First-principles data

According to r²SCAN+rVV10, PbAt2 (space group #166) has a ΔE(VB1–VB2) of 0.61 eV.
According to r2SCAN, ErTmO2S (space group #156) has a ΔE(VB1–VB2) of 0.00 eV.
According to r2SCAN, Ca2AlTiSi2O9F (space group #2) has a ΔE(VB1–VB2) of 0.01 eV.
According to r2SCAN, Ba2DyBiO6 (space group #225) has a ΔE(VB1–VB2) of 0.00 eV.
At the r²SCAN+rVV10 level, Rb3PaS4 (space group #65) shows a ΔE(VB1–VB2) of 0.33 eV.
According to r²SCAN+rVV10, K2Tl3AgBr6 (space group #12) has a ΔE(VB1–VB2) of 0.11 eV.
According to r²SCAN+rVV10, C10H16N6S (space group #2) has a ΔE(VB1–VB2) of 0.06 eV.
At the r²SCAN+rVV10 level, K5AsS4Cl2 (space group #38) shows a ΔE(VB1–VB2) of 0.17 eV.
At the r2SCAN level, MgSn2O3 (space group #62) shows a ΔE(VB1–VB2) of 0.49 eV.
According to r2SCAN, HgNb2O6 (space group C2/m) has a ΔE(VB1–VB2) of 1.13 eV.
At the r2SCAN level, Tl2Pb2Ge2O7 (space group #164) shows a ΔE(VB1–VB2) of 0.00 eV.
At the r²SCAN+rVV10 level, Pb5SnSe6 (space group #12) shows a ΔE(VB1–VB2) of 0.54 eV.